{"compound": "AgBiF4", "space_group": "P4/mmm", "method": "SevenNet-l3i5 (machine-learned potential)", "remark": "without LO-TO splitting", "maximum zone-center phonon frequency (no LO-TO splitting) [cm⁻¹]": 335}